First-principles data

GFN1-xTB (tight binding) gives Ti5MoN6 (C2/m) (-3.6% uniaxial strain along [001]) an E$_{strain}$ of 6.668 meV/atom and a σ (uniaxial, tension positive) of -7.016 GPa.